Relaxed structures from a DFT study of As on Si's site next to interstitial N in SiC (P63mc)

They can include metastable forms and reference structures, such as a clean host or a free molecule. Learned potentials proposed many of the starting structures, and made any amorphous part.

A periodic cell (AsC200NSi199), relaxed in r2SCAN:
401
Lattice="15.3894 0 0 -7.6947 13.3276 0 0 0 20.1543" pbc="T T T"
Si -0.001 0.004 0
Si 9.232 0.004 0.001
Si 12.31 0.004 0
Si -1.542 2.669 -0.001
Si 10.769 2.669 0
Si -0.002 5.333 -0.002
Si -1.54 7.998 0
Si 1.537 7.999 -0.002
Si -3.077 10.666 0
Si -0.001 10.665 0
Si 3.076 10.666 -0.001
C -0.002 0.006 1.889
C 3.078 0.005 1.888
C 6.156 0.005 1.887
C 9.23 0.006 1.892
C 12.308 0.006 1.889
C 1.535 2.672 1.886
C 4.614 2.672 1.885
C 7.691 2.678 1.891
C 10.766 2.671 1.893
C 13.846 2.671 1.889
C -3.082 5.337 1.888
C -0.003 5.336 1.888
C 3.074 5.338 1.884
C 6.148 5.348 1.873
C 9.236 5.346 1.876
C -4.616 8.006 1.885
C -1.541 8.001 1.89
C 1.536 8.001 1.889
C 4.611 8.008 1.88
C 7.695 8.009 1.879
C -6.156 10.671 1.887
C -3.077 10.669 1.89
C -0.002 10.666 1.89
C 3.074 10.669 1.888
C 6.154 10.671 1.886
Si -0.005 1.783 2.517
Si 3.072 1.782 2.511
Si 6.152 1.78 2.51
Si 9.228 1.781 2.525
Si 12.306 1.783 2.521
Si -1.544 4.448 2.519
Si 1.535 4.448 2.515
Si 4.614 4.453 2.504
Si 7.693 4.471 2.494
Si 10.767 4.451 2.519
Si -3.081 7.114 2.519
Si -0.003 7.112 2.52
Si 3.076 7.116 2.514
Si 6.153 7.129 2.499
Si 9.234 7.122 2.512
Si -4.617 9.782 2.517
Si -1.54 9.777 2.521
Si 1.537 9.778 2.52
Si 4.615 9.784 2.513
Si 7.694 9.786 2.514
Si -6.157 12.447 2.519
Si -3.077 12.446 2.521
Si -0.002 12.441 2.521
Si 3.076 12.445 2.521
Si 6.152 12.448 2.52
C -0.007 1.785 4.413
C 3.069 1.783 4.407
C 6.15 1.781 4.411
C 9.218 1.779 4.434
C 12.301 1.784 4.415
C -1.545 4.448 4.415
C 1.536 4.449 4.413
C 4.615 4.456 4.406
C 7.688 4.499 4.377
C 10.764 4.452 4.414
C -3.082 7.115 4.415
C -0.002 7.112 4.416
C 3.078 7.117 4.412
C 6.152 7.149 4.392
C 9.235 7.134 4.405
C -4.617 9.788 4.411
C -1.541 9.775 4.418
C 1.538 9.776 4.417
C 4.617 9.789 4.406
C 7.695 9.794 4.409
C -3.073 12.449 4.419
C -0.003 12.435 4.417
C 3.074 12.445 4.414
C -6.155 12.452 4.416
C 6.152 12.452 4.416
Si -0.003 0.009 5.039
Si 3.081 0.007 5.039
Si 6.167 0.001 5.047
Si 12.304 0.009 5.044
Si 1.529 2.672 5.033
Si 4.605 2.669 4.999
Si 7.682 2.725 4.97
Si 10.762 2.675 5.045
Si 13.84 2.671 5.038
Si -0.006 5.335 5.038
Si 3.072 5.342 5.032
Si 12.305 5.337 5.041
Si 6.147 5.384 4.982
Si 9.24 5.365 5.042
Si -4.615 8.014 5.037
Si -1.543 7.998 5.041
Si 1.536 8 5.039
Si 4.611 8.02 5.029
Si 7.699 8.022 5.028
Si -6.154 10.676 5.036
Si -3.078 10.668 5.037
Si -0.002 10.657 5.045
Si 3.079 10.666 5.036
Si 6.155 10.677 5.036
Si 1.53 13.313 5.052
C 7.667 3.068 6.788
C -0.001 0.009 6.928
C 3.089 0.011 6.931
C 12.299 0.007 6.934
C 1.524 2.667 6.923
C 4.561 2.656 6.898
C 10.755 2.669 6.922
C 13.84 2.668 6.926
C -3.079 5.337 6.929
C -0.004 5.329 6.927
C 3.073 5.339 6.925
C 9.278 5.419 6.925
C 6.109 5.501 6.877
C -4.606 8.03 6.925
C -1.542 7.991 6.93
C 1.539 7.991 6.93
C 4.608 8.034 6.918
C 7.697 8.033 6.919
C 0 10.636 6.939
C 3.1 10.633 6.923
C -6.153 10.68 6.925
C -3.084 10.656 6.926
C 6.158 10.677 6.925
C 1.575 13.208 6.928
C -1.535 13.287 6.942
As 6.057 3.718 7.496
Si 1.539 0.891 7.56
Si 4.639 0.866 7.581
Si 10.739 0.883 7.573
Si 13.841 0.891 7.56
Si -0.015 3.553 7.559
Si 3.036 3.564 7.561
Si 9.265 3.626 7.575
Si 12.299 3.555 7.557
Si -1.542 6.215 7.56
Si 1.529 6.218 7.559
Si 4.572 6.294 7.557
Si 7.73 6.274 7.555
Si 10.793 6.264 7.561
Si -3.076 8.889 7.562
Si -0.004 8.866 7.565
Si 3.078 8.884 7.561
Si 6.155 8.907 7.557
Si 9.243 8.907 7.556
Si -1.555 11.504 7.571
Si 1.575 11.472 7.568
Si -4.614 11.555 7.561
Si 4.616 11.555 7.561
Si 7.695 11.561 7.558
Si 7.742 0.521 7.747
N 8.001 2.15 7.816
C 3.08 3.546 9.449
C 6.151 3.56 9.424
C 4.62 6.218 9.447
C 7.701 6.229 9.448
C 1.542 0.885 9.455
C 4.636 0.869 9.469
C 10.752 0.877 9.47
C 13.848 0.885 9.455
C 0.002 3.548 9.453
C 12.318 3.549 9.452
C 9.287 3.623 9.465
C -1.536 6.211 9.455
C 1.541 6.208 9.454
C 10.785 6.237 9.457
C -3.079 8.874 9.458
C 0.002 8.862 9.459
C 3.087 8.862 9.457
C 6.157 8.888 9.453
C 9.236 8.889 9.453
C -4.615 11.546 9.457
C -1.554 11.497 9.467
C 1.565 11.486 9.466
C 4.617 11.545 9.458
C 7.696 11.551 9.454
C 7.701 0.644 9.614
Si 7.755 2.557 9.806
Si 4.615 2.648 10.074
Si 1.537 2.66 10.079
Si 10.772 2.673 10.077
Si 13.849 2.662 10.078
Si 0 5.324 10.079
Si 3.081 5.326 10.077
Si 6.169 5.344 10.077
Si 12.311 5.328 10.077
Si 9.251 5.351 10.095
Si -4.614 7.997 10.083
Si -1.54 7.984 10.082
Si 1.543 7.983 10.081
Si 4.624 7.991 10.082
Si 7.697 8.004 10.077
Si -3.087 10.636 10.089
Si 0.004 10.633 10.087
Si 3.095 10.63 10.09
Si -6.156 10.662 10.08
Si 6.157 10.664 10.08
Si -4.616 13.319 10.084
Si 4.611 13.325 10.081
Si 7.693 13.326 10.079
Si -1.558 13.243 10.154
Si 1.572 13.238 10.152
C 7.698 2.639 11.877
C 1.542 2.661 11.966
C 4.625 2.66 11.955
C 10.775 2.66 11.966
C 13.851 2.661 11.967
C 0.002 5.325 11.967
C 3.082 5.324 11.963
C 6.161 5.32 11.955
C 9.236 5.337 11.975
C 12.312 5.326 11.967
C -1.539 7.989 11.97
C 1.542 7.987 11.969
C 4.624 7.987 11.968
C 7.697 7.995 11.966
C 10.771 7.993 11.972
C 0.002 10.648 11.976
C 3.089 10.646 11.979
C -6.155 10.659 11.969
C -3.084 10.651 11.978
C 6.159 10.658 11.969
C -7.694 13.325 11.967
C -4.617 13.32 11.971
C -1.56 13.295 12.017
C 1.565 13.293 12.018
C 4.62 13.32 11.972
Si 0 1.774 12.597
Si 3.083 1.771 12.594
Si 6.18 1.771 12.57
Si 9.221 1.771 12.571
Si 12.309 1.772 12.598
Si -1.54 4.437 12.597
Si 1.541 4.437 12.596
Si 4.622 4.435 12.589
Si 7.703 4.402 12.556
Si 10.771 4.436 12.595
Si -3.08 7.102 12.599
Si 0.001 7.101 12.599
Si 3.082 7.101 12.597
Si 6.163 7.098 12.595
Si 9.233 7.104 12.604
Si -4.62 9.766 12.605
Si -1.54 9.765 12.604
Si 1.544 9.764 12.604
Si 4.625 9.763 12.604
Si 7.696 9.771 12.599
Si -6.158 12.436 12.6
Si -3.09 12.423 12.625
Si 0.003 12.423 12.617
Si 3.095 12.422 12.625
Si 6.158 12.436 12.599
C 0.001 1.775 14.493
C 3.081 1.773 14.49
C 6.159 1.772 14.48
C 9.232 1.772 14.482
C 12.312 1.772 14.494
C -1.538 4.439 14.492
C 1.54 4.439 14.491
C 4.619 4.437 14.484
C 7.696 4.43 14.471
C 10.774 4.438 14.491
C -3.078 7.104 14.495
C 0.001 7.104 14.494
C 3.08 7.103 14.492
C 6.159 7.101 14.489
C 9.233 7.106 14.496
C -4.619 9.769 14.499
C -1.54 9.769 14.499
C 1.542 9.768 14.499
C 4.622 9.767 14.497
C 7.696 9.771 14.494
C -6.157 12.437 14.495
C -3.086 12.43 14.511
C 0.001 12.429 14.507
C 3.089 12.428 14.512
C 6.158 12.436 14.495
Si 1.541 2.663 15.113
Si 4.623 2.66 15.107
Si 7.696 2.659 15.105
Si 10.769 2.66 15.109
Si 13.85 2.663 15.115
Si 0 5.327 15.115
Si 3.081 5.326 15.111
Si 6.163 5.321 15.103
Si 9.23 5.323 15.105
Si 12.31 5.326 15.114
Si -1.539 7.992 15.118
Si 1.54 7.991 15.117
Si 4.621 7.99 15.114
Si 7.696 7.993 15.115
Si 10.772 7.992 15.118
Si -3.08 10.655 15.124
Si 0.001 10.656 15.123
Si 3.082 10.655 15.124
Si 6.158 10.66 15.117
Si 9.233 10.66 15.118
Si -7.694 13.326 15.117
Si -4.619 13.325 15.121
Si -1.539 13.325 15.114
Si 1.542 13.325 15.115
Si 4.621 13.325 15.123
C 0 0.001 17.006
C 3.076 0.001 17.009
C 6.156 0 17.006
C 9.234 0 17.006
C 12.313 0.001 17.011
C -1.54 2.665 17.005
C 1.539 2.665 17.003
C 4.618 2.664 17
C 7.695 2.664 17
C 10.771 2.664 17.002
C -3.078 5.329 17.004
C 0 5.33 17.004
C 3.078 5.329 17.001
C 6.157 5.329 16.996
C 9.232 5.329 16.998
C -4.617 7.996 17.006
C -1.539 7.994 17.007
C 1.539 7.994 17.006
C 4.617 7.995 17.003
C 7.694 7.997 17.003
C -6.156 10.663 17.006
C -3.078 10.659 17.011
C 0 10.659 17.01
C 3.078 10.659 17.011
C 6.156 10.663 17.006
Si 1.538 0.889 17.636
Si 4.617 0.889 17.633
Si 7.695 0.889 17.633
Si 10.772 0.889 17.636
Si 13.851 0.889 17.637
Si -0.001 3.554 17.634
Si 3.079 3.553 17.63
Si 6.157 3.553 17.628
Si 9.232 3.553 17.63
Si 12.309 3.553 17.634
Si -1.54 6.218 17.635
Si 1.539 6.218 17.633
Si 4.618 6.218 17.627
Si 7.695 6.219 17.627
Si 10.772 6.218 17.63
Si -3.078 8.884 17.638
Si 0 8.883 17.637
Si 3.077 8.883 17.635
Si 6.155 8.886 17.633
Si 9.234 8.886 17.633
Si -4.617 11.551 17.636
Si -1.539 11.551 17.636
Si 1.539 11.551 17.637
Si 4.617 11.551 17.637
Si 7.695 11.552 17.636
C 1.538 0.892 19.532
C 4.616 0.892 19.53
C 7.694 0.893 19.531
C 10.771 0.892 19.533
C 13.85 0.892 19.533
C -0.002 3.556 19.53
C 3.076 3.557 19.527
C 6.155 3.558 19.526
C 9.232 3.558 19.528
C 12.308 3.556 19.531
C -1.541 6.221 19.531
C 1.537 6.222 19.529
C 4.613 6.224 19.522
C 7.694 6.225 19.523
C 10.773 6.224 19.525
C -3.077 8.888 19.532
C -0.001 8.887 19.533
C 3.075 8.888 19.53
C 6.154 8.89 19.528
C 9.234 8.89 19.528
C -4.617 11.554 19.532
C -1.539 11.554 19.532
C 1.537 11.554 19.533
C 4.615 11.554 19.532
C 7.694 11.555 19.531
Si 4.616 2.67 20.148
Si 3.076 5.335 20.147
Si 6.152 5.338 20.141
Si 9.235 5.338 20.144
Si 4.614 8.002 20.146
Si 7.695 8.003 20.145
Si 3.078 0.003 20.152
Si 6.156 0.003 20.151
Si 1.537 2.669 20.151
Si 7.694 2.671 20.151
Si -3.08 5.334 20.152
Si -4.617 8.001 20.15
Si -6.156 10.667 20.152
Si 6.155 10.667 20.151
